DFT results

## ScMoO2 (R-3m)
DFT-PBEsol results
DOS within ~0.2 eV of EF: 0.470 states/eV per atom
mean carrier speed at the Fermi energy: 4.794 10⁵ m/s
modulus of rigidity (Hill average): 86.02 GPa
Young's modulus (Voigt–Reuss–Hill average): 224.9 GPa
C11: 245.2 GPa
C12: 128.1 GPa

## Sc₃Si (Pnma, No. 62), (010) surface, d_slab = 12.6 Å
DFT-r2SCAN results
DOS within ~0.2 eV of EF: 1.107 states/eV per atom

## Fe₃CoPt₄ (P4/mmm, No. 123), (110) surface, d_slab = 3.8 Å
DFT-PBEsol results
DOS within ~0.2 eV of EF: 1.052 states/eV per atom
spin polarization P close to the Fermi level: -57.46 %
largest atomic spin magnetic moment: 3.108 μ_B

## La₃Pt₂CuIn₃ (P6̄2m, No. 189), (101̄0) surface, d_slab = 6.7 Å
DFT-PBEsol results
remark: doubtful
DOS within ~0.2 eV of EF: 0.668 states/eV per atom

## Y₅SbBi₄ (I4/m, No. 87), (110) surface, d_slab = 13.9 Å
WC results
DOS within ~0.2 eV of EF: 0.140 states/eV per atom

## LaN₂ (C2/c, No. 15)
DFT-HSE06 results
DOS within ~0.2 eV of EF: 0.416 states/eV per atom

## Ti₂ZnAl₃ (Cmmm, No. 65), (100) surface, d_slab = 3.8 Å
DFT (LDA) results
DOS within ~0.2 eV of EF: 1.314 states/eV per atom

## BaAg₂ (P6/mmm, No. 191), (112̄0) surface, d_slab = 7.2 Å
optB88-vdW results
DOS within ~0.2 eV of EF: 0.404 states/eV per atom

## CrTiCN (P4mm)
DFT-HSE06 results
DOS within ~0.2 eV of EF: 0.209 states/eV per atom
spin polarization P close to the Fermi level: 35.20 %
largest atomic spin magnetic moment: 2.478 μ_B

## Hf₂MnIn (P4/mmm, No. 123), (110) surface, d_slab = 4.4 Å
DFT-PBEsol results
DOS within ~0.2 eV of EF: 1.031 states/eV per atom

## Ir₂RhAl₈ (Immm, No. 71), (001) surface, d_slab = 17.1 Å
DFT-HSE06 results
DOS within ~0.2 eV of EF: 0.240 states/eV per atom

## V₅Cr₄Zn (P4/mmm, No. 123), (110) surface, d_slab = 8.2 Å
DFT-HSE06 results
DOS within ~0.2 eV of EF: 0.508 states/eV per atom

## Co₂Pd₃Ni₂ (R3m, No. 160), (112̄0) surface, d_slab = 5.2 Å
DFT-PBEsol results
DOS within ~0.2 eV of EF: 1.254 states/eV per atom
spin polarization P close to the Fermi level: -77.05 %
largest atomic spin magnetic moment: 2.123 μ_B

## In₆GaSn₂ (C2/m, No. 12), (001) surface, d_slab = 10.1 Å
DFT-HSE06 results
DOS within ~0.2 eV of EF: 0.319 states/eV per atom

## V8Cr (I4/mmm), (101) surface, 8.4 Å film
DFT-r2SCAN results
DOS within ~0.2 eV of EF: 1.386 states/eV per atom

## CaNi2In2 (C2/m), (010) surface, 7.9 Å film
HSE12s results
DOS within ~0.2 eV of EF: 0.461 states/eV per atom